Compound	Symmetry	Method	Result
PtMn2S6	C2/m	r2SCAN+rVV10	electron mass within layers 1.0 m_e; electron density of states mass 4.1 m_e; effective density of conduction states at 300 K 2.1e+20 per cm³; distance to the next conduction band of its spin 0.06 eV; hole mass 1.7 m_e; hole mass within layers 1.9 m_e
Al2Ru3Hf	P4/mmm	r²SCAN	formation energy -0.75 eV/atom